Computed values

Compound; Case; Method; Remark; net Ru atom uptake per ALD cycle at 100 °C [atoms/nm²]; net Ru atom uptake per ALD cycle at 200 °C [atoms/nm²]; net Ru atom uptake per ALD cycle at 300 °C [atoms/nm²]
thermal Ru ALD on Ru(0001) with the precursor Ru(cod)(CO)3 followed by CH3CH2I as the first co-reactant and H2 as the second; doses: 10 Pa for 2 s then 100 Pa for 10 s then 100 Pa for 10 s, with 5 s purges, cod: 1,5-cyclooctadiene; a mean-field microkinetic model on optB88-vdW//rev-vdW-DF2 (worse than guessing on published processes); "this model missed its lab check; the model has no sink for the precursor's carbon, so any that stays limits growth; no growth of Ru, with solid C favoured; that may be false, as this functional puts deposition too far uphill"; 0.00; 0.00; 0.00